DFT results

Sn2PtSe6 in C2/m by HSE06+D3 → average distance from Se to its 3 nearest neighbors 2.628 Å
Au₂La₃Si₄ in C2/m, (010) facet, film 8.5 angstroms in thickness by DFT (PBEsol) → average DOS within approximately ±0.2 eV of the Fermi level 0.560 states/eV per atom
Sn₃Au₂ in P6₃/mmc, (0001) facet, film 19.7 angstroms in thickness by DFT (PBEsol) (remark: doubtful) → average DOS within approximately ±0.2 eV of the Fermi level 0.431 states/eV per atom
δ-AuSn in P63/mmc, Y substituting for Sn, 25% Y by DFT (r2SCAN) → unit cell dimension a 4.421 Å, c lattice constant 5.543 Å, avg. dopant–NN distance (6 neighbors) 2.924 Å, ΔV/V (per-atom volumes) 1.962 %
ThFeH6 in R-3m, neutral O interstitial, 32-atom cell by hybrid DFT (HSE06) → calculated largest gap near EF 3.286 eV, calculated energy separation between the highest filled and lowest empty states 3.286 eV
beta-CrRbCl₃, (100) facet, film 18.0 angstroms in thickness by DFT (r2SCAN) (remark: not the ground state) → magnetization M 0.80 μB per atom
Y3ScAg2 in P4/mmm, (110) surface, 5.0 Å film by mBEEF → average DOS within approximately ±0.2 eV of the Fermi level 1.150 states/eV per atom
ScYSe₂ in R3m by PET-OMat-S (machine-learned potential) → K0 78 GPa
GaAu₂Zr in Fm3̄m by PET-MAD-S 1.6 (machine-learned potential) → softest optical mode frequency at q = 0 (negative if unstable) 77.93 cm-1
Rh₃ScB₄ in P6₃/m, neutral vacant boron site (8-fold site), 32 atoms per supercell by hybrid DFT (HSE06) → average DOS within approximately ±0.4 eV of the Fermi level 0.198 states/eV per atom
Y₄AsTe₃ in Cmmm, phosphorus on the arsenic site, substitution level 1/4 by vdW-DF3-opt2 → average DOS within approximately ±0.4 eV of the Fermi level 0.456 states/eV per atom
PdIr₂Fe in R3̄m, (112̄0) facet, film 6.7 angstroms in thickness by DFT (r2SCAN) (remark: doubtful) → work function Φ 4.60 eV
SnLiS₂ in R3̄m, (101̄0) facet, film 4.3 angstroms in thickness by DFT (PBEsol) (remark: doubtful: a label or description may not fit the structure that was computed) → surface energy σ 0.35 J/m²
VIrCoAl in F-43m, (110) surface, 4.2 Å film by PBEsol+DMFT → largest persistent d-electron local moment in the paramagnet 0.377 Bohr magnetons, max. instantaneous d moment 1.873 Bohr magnetons, quasi-particle mass in units of the bare band mass 1.353
SnSr₂Sb₂ in P4/mbm by DFT (PBEsol) → average DOS within approximately ±0.4 eV of the Fermi level 0.520 states/eV per atom
ZnPtSr₂ in P2₁/m, (100) facet, film 11.5 angstroms in thickness by HISS (remark: doubtful) → average DOS within approximately ±0.2 eV of the Fermi level 0.372 states/eV per atom
Bi₄Ag₃YBa₂ in P4̄m2 by DFT (PBEsol) → average DOS within approximately ±0.4 eV of the Fermi level 0.441 states/eV per atom
VTa₅C₃ in P3m1, neutral vacant tantalum site (site 1 of 5), 36-atom supercell, elemental reference states by DFT (PBEsol) → defect formation energy 5.39 eV
Al₆Ag in R3̄m, cadmium on the silver site, substitution level 1/4 by r2SCAN+SOC → average DOS within approximately ±0.4 eV of the Fermi level 0.324 states/eV per atom
ordered Mg₀.₇₅Zn₀.₂₅O in C2/c, neutral zinc on the magnesium site (site 2 of 2), 32-atom supercell, elemental reference states by DFT (r2SCAN) → defect formation energy 2.87 eV
IrLaO₄ in P2₁/c, cobalt on the iridium site, substitution level 1/4 by DFT (r2SCAN) → total magnetic moment per cell 0.018 Bohr magnetons, largest single-site spin moment (m_max) 2.735 Bohr magnetons
Pd₃Hf in R3̄m, (0001) facet, film 18.3 angstroms in thickness by DFT (r2SCAN) (remark: doubtful) → minimum distance between any two atoms 2.703 Å
NiIr₂O₆ in P4₂/mnm, (001) facet, film 18.5 angstroms in thickness by PBEsol+DMFT → largest persistent d-electron local moment in the paramagnet 1.812 Bohr magnetons, max. instantaneous d moment 1.880 Bohr magnetons
Ir2InO6 in P-31m by DFT (r2SCAN) (remark: doubtful: the cell's symmetry or starting geometry may have kept it from a lower structure) → magnetization M 0.33 μB per atom